Simulation summary

Sc2SeS2 (Immm), temperature: 300, grain: 20
functional: Boltzmann equation in r2SCAN+rVV10
orientation-averaged phonon thermal conductivity at 300 K from r²SCAN Boltzmann transport calculations: 10.35 W m-1 K-1
r2SCAN BTE phonon thermal conductivity κ_ph in the direction of poorest heat conduction at 300 K: 7.64 W m-1 K-1
lattice thermal conductivity anisotropy ratio κ_max/κ_min at 300 K (BTE, r2SCAN): 1.69
mean relative phonon linewidth at 300 K (BTE, r2SCAN): 1.38 %
coherence fraction κ_C/(κ_P + κ_C) at 300 K from r2SCAN BTE calculations: 1.46 %
r²SCAN+rVV10 κ_l,avg at T = 300 K and grain size d = 20 nm: 4 W m-1 K-1

spinel Co₂O₄Zn, temperature: 300
functional: Boltzmann equation in r2SCAN
orientation-averaged phonon thermal conductivity at 300 K from r²SCAN Boltzmann transport calculations: 57.73 W m-1 K-1
r2SCAN BTE phonon thermal conductivity κ_ph in the direction of poorest heat conduction at 300 K: 57.73 W m-1 K-1
lattice thermal conductivity anisotropy ratio κ_max/κ_min at 300 K (BTE, r2SCAN): 1.00
mean relative phonon linewidth at 300 K (BTE, r2SCAN): 0.32 %
coherence fraction κ_C/(κ_P + κ_C) at 300 K from r2SCAN BTE calculations: 1.17 %

Be₄CdTe₅ (I4̄m2), temperature: 300
functional: Boltzmann equation in r2SCAN+rVV10
orientation-averaged phonon thermal conductivity at 300 K from r²SCAN Boltzmann transport calculations: 10.91 W m-1 K-1
lowest directional κ_L at 300 K (r2SCAN+vdW): 5.24 W m-1 K-1
κ_lat anisotropy (most conductive over least conductive direction) at T = 300 K in r2SCAN with a dispersion correction: 2.6
average frequency-normalised phonon broadening at 300 K from r2SCAN including dispersion interactions: 0.6 %
coherence fraction κ_C/(κ_P + κ_C) at 300 K from r2SCAN BTE calculations: 0.76 %

AgInTe₂ (I4̄2d), temperature: 300
functional: Boltzmann equation in r2SCAN
orientation-averaged phonon thermal conductivity at 300 K from r²SCAN Boltzmann transport calculations: 1.84 W m-1 K-1
r2SCAN BTE phonon thermal conductivity κ_ph in the direction of poorest heat conduction at 300 K: 1.78 W m-1 K-1
lattice thermal conductivity anisotropy ratio κ_max/κ_min at 300 K (BTE, r2SCAN): 1.11
mean relative phonon linewidth at 300 K (BTE, r2SCAN): 5.20 %
coherence fraction κ_C/(κ_P + κ_C) at 300 K from r2SCAN BTE calculations: 5.00 %
measured: thermal conductivity 1.55 W/(m K) (chalcopyrite)